Calculated properties

Formula  Symmetry  System  Theory  Volume [Å³ per atom]
HfMoSi2C4  P3m1, No. 156  -2% equibiaxial strain in (0001)  DFT-HSE06  11.9